| compound | symmetry | case | functional | result |
|---|---|---|---|---|
| Ni2PdO4 | P4/mmm, No. 123 | - | r2SCAN+U | largest atom-resolved magnetic moment 1.72 Bohr magnetons; magnetization 0.00 T; Fermi-level spin polarization magnitude 0.0 %; energy of the lowest non-ferromagnetic order relative to the ferromagnetic state -24 meV per magnetic atom |
| Cu2MgSnS4 | Pm, No. 6 | no spin | r2SCAN | bulk modulus K 77 GPa |
| Hf2VO5 | Cmcm, No. 63 | - | PBE | V/N 13.6 Å³/atom |
| UNiSi | Pnma, No. 62 | compare: mixture | PBEsol | band gap calculated with the PBEsol functional 0.00 eV |